DFT-r2SCAN gives Y2Pd4Zn3(130) surface [Cmce] a work function of 3.7 eV. DFT-r2SCAN gives the (101) face of Co2N (dicobalt nitride) [P4/mmm] a work function of 5.3 eV.